{"formula": "monoclinic HfO2", "sg": "P21/c", "case": "Ba-Ta pair (Ba(Hf)–Ta(Hf))", "xc": "DFT-HSE06", "binding energy (positive if they attract) (Ba_Hf(-2) + Ta_Hf(+1) → Ba_Hf–Ta_Hf(-1)) [eV]": 0.66, "binding energy (positive if they attract) (Ba_Hf(-2) + Ta_Hf(0) → Ba_Hf–Ta_Hf(-2)) [eV]": 0.24, "binding energy (positive if they attract) (Ba_Hf(-2) + Ta_Hf(-1) → Ba_Hf–Ta_Hf(-3)) [eV]": -0.20}